Calculated properties

We ran PET-OMat-S (machine-learned potential) on IrRhAl2 (P4/mmm, #123) (biaxial ε∥ = +2%, (001) plane) and found that its volume per atom is 13.9 Å³ per atom.
When Pb2SnTiO6 (Amm2, #38) (biaxial ε∥ = +0.5%, (001) plane) is calculated with r²SCAN+rVV10, the calculated direct gap Eg,dir is 2.688 eV.
When ordered Si0.5Ge0.5 (Imm2, #44) is calculated with HSE06@PBE, the calculated direct gap Eg,dir is 1.695 eV.
When Pb2ZrCrO6 (Pmm2) is calculated with PBE+U, the E_form is -2.33 eV per atom.
When MnCoPt3Ni3 (P-4m2) is calculated with SevenNet-l3i5 (machine-learned potential), the VRH shear modulus G is 84.84 GPa, the aggregate Young's modulus Y (VRH) is 224.6 GPa, the second-order elastic constant C11 is 290.9 GPa, the second-order elastic constant C12 is 174.1 GPa, the second-order elastic constant C13 is 179.8 GPa and the second-order elastic constant C33 is 259.9 GPa.
When HfSn3O8 (I-42m, #121) (in the unit cell of HfZr3O8) is calculated with GGA-PBEsol, the average nearest-neighbour interatomic distance is 2.027 Å and the mean bond length between the Sn site and its 4 nearest neighbours is 2.029 Å.
We ran PET-OMat-S (machine-learned potential) on Ti2CoCu (P4/mmm, #123) and found that its VRH shear modulus G is 39.70 GPa, its aggregate Young's modulus Y (VRH) is 109.3 GPa, its second-order elastic constant C11 is 225.6 GPa, its second-order elastic constant C12 is 83.37 GPa, its second-order elastic constant C13 is 132.4 GPa and its second-order elastic constant C33 is 174.8 GPa.
We ran MACE-MPA-0 (machine-learned potential) on ordered Cd0.5Zn0.5S0.75Te0.25 (P3m1, #156) and found that its volume per atom is 25.3 Å³ per atom.
We ran PBE+D3(BJ) on WReS2Se2 (P3m1, #156) and found that its density of states at the Fermi energy is 0.527 states/eV per atom.
When Zr3CN (R-3) is calculated with GGA-PBEsol, the density of states N(E) averaged over approximately EF ± 0.2 eV is 0.725 states/eV per atom.
When ordered Sr2AsCl0.2Br0.8 (R-3m, #166) is calculated with PET-OMat-S (machine-learned potential), the bulk modulus B is 26 GPa.
When a sheet of InSb3Se4Te2 is calculated with HSE06@PBE, the calculated band gap Eg is 0.94 eV.
We ran PET-OMat-S (machine-learned potential) on Y2InN3 (C2/m, #12) and found that its volume per atom is 14.2 Å³ per atom.
We ran r²SCAN+rVV10 on ordered W0.75Mo0.25Se2 (Imm2, #44) (biaxial ε∥ = +1%, (001) plane) and found that its directional harmonic mean hole mass ⟨1/mh*⟩⁻¹ is 0.831 m0.
We ran MACE-MPA-0 (machine-learned potential) on Ga4Al3As6Sb (I-4m2, #119) and found that its volume per atom is 24.4 Å³ per atom.
When InGaAl2S6 (R3) is calculated with GGA-PBE (remark: doubtful: it includes the strain energy of another functional's geometry), the E_form is -0.77 eV per atom.
We ran MACE-MPA-0 (machine-learned potential) on ordered Mg0.1Cd0.1Zn0.8O (P3m1, #156) and found that its second-order elastic constant C44 is 30.16 GPa, its Voigt-Reuss-Hill Poisson ratio ν_VRH is 0.364, its longitudinal wave velocity of the polycrystalline aggregate is 5.651 km/s, its polycrystalline transverse sound velocity is 2.609 km/s and its θD from elastic constants is 374.2 K.
We ran GGA-PBEsol on FeCoPtNi (Pmm2) (+0.8% uniaxial strain along [010]) and found that its density of states N(E) averaged over approximately EF ± 0.2 eV is 1.023 states/eV per atom, its Fermi-surface average of vF is 2.768 10⁵ m/s, its spin polarization near the Fermi level is -60.74 %, its max. atomic spin moment ms is 2.751 Bohr magnetons, its total energy per atom referenced to zero strain is 0.240 meV atom⁻¹ and its uniaxial stress (+ tensile, − compressive) is 0.993 GPa.
When ordered Sn0.2Si0.8C (P3m1, #156) (biaxial ε∥ = +0.8%, (0001) plane) is calculated with GGA-PBEsol, the lowest zone-center optical phonon frequency (negative if imaginary) is 102.7 cm⁻¹.
We ran HSE06@PBE on wurtzite GaAs (P6_3mc, #186) (biaxial ε∥ = +1%, (10-10) plane) and found that its calculated band gap Eg is 1.05 eV. Experiment gives unstrained GaAs (phase not stated) a band gap of 1.42 eV (298 K, direct, high purity).
We ran GGA-PBEsol on CuFeOSe (P3m1) (remark: not the ground state) and found that its density of states N(E) averaged over approximately EF ± 0.2 eV is 0.637 states/eV per atom, its Fermi-surface average of vF is 2.251 10⁵ m/s, its spin polarization near the Fermi level is -52.66 % and its max. atomic spin moment ms is 3.614 Bohr magnetons.
We ran PBE+D4+SOC on ordered Cd0.5Zn0.5Se (P-4m2, #115) and found that its volume per atom is 25.5 Å³ per atom.
When ordered CsSnCl1.5Br1.5 (Pmm2, #25) is calculated with PET-MAD-S 1.6+D3(BJ) (machine-learned potential), the volume per atom is 36.4 Å³ per atom.
We ran LDA on a sheet of SnGeSSe (+1% biaxial strain in its plane) and found that its calculated band gap Eg is 0.94 eV.